Computed values

Crystal, Space group, Case, Method, Remark, Result
Ag, Fm-3m, interstitial N next to a vacancy of Ag, PBEsol, not checked against measurements, formation energy relative to that of N's most stable site 0.75 eV
free-standing (112) slab of tetragonal (P42/nmc) ZrO2 with 8 cation layers, -, "surface cell repeated 1 by 2, nothing adsorbed, indexed using cell edges of 3.6, 3.6 and 5.2 Å", r2SCAN+rVV10, not checked against measurements; it may have no barrier to the lower form; only metastable, energy above the lowest structure found for this film 32 meV per cation
hexagonal La2O3, -, "Y–vacancy defect pair (YLa–VO), charge +1, spin 1/2, on the O site with 6 La at a mean 2.73 Å, about Cs symmetry, nucleus: La with 7 O at 2.35 to 2.75 Å, 3.82 Å from the atom with the most spin", PBEsol on HSE06 geometries, the isotropic part lacks core polarization, isotropic ¹³⁹La hyperfine coupling a 13.7 MHz; axial ¹³⁹La hyperfine coupling b (A∥ = a + 2b) 0.15 MHz
"one Ti adatom at the A step of Zr(0001), the step with a square microfacet", -, -, RPBE, the same calculation in r2SCAN+rVV10 missed its lab check on metal adatoms; functionals disagree on its spin; the slab's magnetism may be an artefact, "adsorption energy at the step's foot, from the free atom (negative if bound) -4.297 eV"
α-Al2O3, -, "substitutional C impurity at the Al site (CAl), charge state -1", r2SCAN, -, displacement of C from the lattice site 0.49 Å
reaction Ir(MeCp)(cod)* + O* → Ir(cod)* + cyclo[C(CH3)(O)CHCHCHCH]* on Ir(111) precovered with 7.4 O per nm², -, "1.61 nm² cell, cod: 1,5-cyclooctadiene", optB88-vdW//rev-vdW-DF2, "the same calculation in rev-vdW-DF2 missed its lab check on clean surfaces' barriers; includes a transfer of charge that depends on the cell, and is probably overstated; the barrier may be too high, as the path starts above the reactants' lowest state; the path may rise further; only an estimate, as no saddle converged", activation barrier from the separately adsorbed reactants 2.72 eV
α-cristobalite SiO2(101) surface with 4.9 single silanol groups per nm², -, "band of the Si-O stretch of OH bonded to Si (mixed with the bend of OH bonded to Si; motion of the slab's own bonds; 5 modes per cell) at the reacting site after the step Ta-O-H* + HfCl4 → Ta-O-HfCl3* + HCl (earlier: TaCl5 binds at O-H and loses Cl as HCl, then H2O replaces the grafted group's Cl with OH, releasing HCl (four times)), computational cell 1.6 nm² in area", PBEsol, "not checked against measurements; the product may have lower forms; rough, from few k-points", "infrared intensity (per cell, summed over both in-plane directions) 660 km/mol"
"acetylacetone (enol) adsorbed on GaN(10-10), with one NH2 on each top Ga and one H on each top N", -, associative (non-dissociative) adsorption at 1.01 nm⁻², r2SCAN+rVV10, "at best metastable, as a reacted form is lower in r2SCAN+rVV10", "shortest hydrogen bond (N-H···O, from the surface's H to the acceptor) 2.23 Å; largest change in O-H bond length on adsorption -0.011 Å"
CH2CH2I adsorbed on Ru(0001) with an F precoverage of 11.8 nm⁻², -, slab area 1.02 × 10⁻¹⁴ cm² per cell, r2SCAN+rVV10//rev-vdW-DF2, the same calculation in rev-vdW-DF2 missed its lab check on clean surfaces, "formation energy (against CH4(g), HI(g) and H2(g)) 1.58 eV"
activated complex of the gas-phase oxygen transfer Pt(CH3)2(CO) + N2O → PtO(CH3)2(CO) + N2, -, along the singlet reaction coordinate, ωB97X-D3(BJ), -, magnitude of the imaginary frequency 684 cm-1; total Hirshfeld charge on the first reactant's atoms 0.06 e
Ga-Zn-O in the amorphous phase (Ga:Zn at. ratio 1:2), -, "Ga atom (bonded to 4 O at 1.84 to 1.95 Å), undefected host, quenched structure no. 5", r2SCAN, such values missed their lab check; a learned potential made the glass, quadrupole coupling C_Q of ⁷¹Ga 21.7 MHz; field-gradient asymmetry η 0.34
reaction of Si(CH3)2(NH2)–NHSiH3 (model compound for SiCN) with H3PO4 and the H3O⁺ ion that cleaves the Si–N linkage in water, -, "1 M pre-complexed etchant, +3 explicit H2O, associative route", ωB97M-V/C-PCM//B3LYP-D4, this method missed its lab check, "Gibbs energy of the reactant complex relative to the separated reactants (25 °C) -35.4 kJ/mol; Gibbs energy of the first intermediate relative to the separated reactants (adduct, 25 °C) -30.1 kJ/mol; Gibbs energy of the second transition state relative to the separated reactants (H transfer, 25 °C) -12.4 kJ/mol; Gibbs energy of the second intermediate relative to the separated reactants (adduct, 25 °C) -55.0 kJ/mol; Gibbs energy of the third transition state relative to the separated reactants (Si-N breaks, 25 °C) -49.2 kJ/mol; Gibbs energy of the product complex relative to the separated reactants (25 °C) -76.9 kJ/mol"